Simulation summary

Within r2SCAN, Ti3NbCN3 (P4mm, no. 99) (with the lattice vectors of Ti3HfCN3) is found to have a DOS near EF (about ±0.2 eV) of 0.412 states/eV per atom.

Within LDA, face-centered cubic Tc is found to have a DOS near EF (about ±0.2 eV) of 1.073 states/eV per atom, a mean Fermi velocity ⟨vF⟩ of 7.118 10⁵ m/s, a VRH shear modulus G of 152.0 GPa, a VRH Young's modulus of 396.9 GPa, a c11 of 492.9 GPa and a c12 of 263.9 GPa. In the lab, Tc (hcp, P63/mmc) shows a shear modulus of 123 GPa (polycrystal, 298 K) and a Young's modulus of 328 GPa (polycrystal, 78 K).

Within LDA, MoVN2 (P-6m2, no. 187) (with the lattice vectors of NbVN2) is found to have a DOS near EF (about ±0.2 eV) of 0.409 states/eV per atom and a mean Fermi velocity ⟨vF⟩ of 3.618 10⁵ m/s.

bcc Ta (under 12 GPa pressure) was studied in PBEsol, where its DOS near EF (about ±0.2 eV) equals 1.233 states/eV per atom and its mean Fermi velocity ⟨vF⟩ equals 6.524 10⁵ m/s.

D022 TiAl3 (I4/mmm, no. 139) was studied in r2SCAN, where its DOS near EF (about ±0.2 eV) equals 0.405 states/eV per atom and its mean Fermi velocity ⟨vF⟩ equals 5.039 10⁵ m/s.

HgGa2 (Fm-3m, no. 225) was studied in PBEsol, where its DOS near EF (about ±0.2 eV) equals 0.352 states/eV per atom, its VRH shear modulus G equals 3.17 GPa, its VRH Young's modulus equals 9.33 GPa, its c11 equals 53.53 GPa, its c12 equals 50.56 GPa and its c44 equals 5.25 GPa.

Na2PbO2 (I4/mmm, no. 139) was studied in PBEsol, where its DOS near EF (about ±0.2 eV) equals 0.343 states/eV per atom.

Zn3NSb (Pm-3m, no. 221) was studied in PBEsol, where its DOS near EF (about ±0.2 eV) equals 0.237 states/eV per atom.

Ge2Si (Fm-3m, no. 225) was studied in PBEsol, where its DOS near EF (about ±0.2 eV) equals 0.495 states/eV per atom, its mean Fermi velocity ⟨vF⟩ equals 11.88 10⁵ m/s, its direction-averaged ωp equals 10.34 eV, its bulk resistivity × MFP, directional mean equals 5.883 10⁻¹⁶ Ω m², its intraband plasma energy for polarisation parallel to the basal plane equals 10.33 eV and its intraband plasma energy for polarisation parallel to the c axis equals 10.34 eV.

Within vdW-DF-cx, γ-TiAl (P4/mmm) (at 2 GPa) is found to have a DOS near EF (about ±0.2 eV) of 0.898 states/eV per atom, a mean Fermi velocity ⟨vF⟩ of 3.698 10⁵ m/s, a direction-averaged ωp of 4.940 eV, an intraband plasma energy for polarisation parallel to the basal plane of 5.118 eV, an intraband plasma energy for polarisation parallel to the c axis of 4.563 eV and a bulk resistivity × MFP, directional mean of 8.623 10⁻¹⁶ Ω m².

Within PBE, rutile-type PdF2 is found to have a DOS near EF (about ±0.2 eV) of 0.827 states/eV per atom.

Within PBEsol, YSe (Fm-3m, no. 225) (with the lattice vectors of YS) is found to have a DOS near EF (about ±0.2 eV) of 0.417 states/eV per atom, a mean Fermi velocity ⟨vF⟩ of 9.723 10⁵ m/s, a direction-averaged ωp of 7.218 eV and a bulk resistivity × MFP, directional mean of 9.534 10⁻¹⁶ Ω m².